Crystal  Symmetry  Theory  Surface energy [J/m²]
hexagonal Ge1 Si7(20-21)  No. 186  DFT-r2SCAN  1.42
monoclinic Cu1 La1 S2(102)  No. 14  DFT-r2SCAN  0.48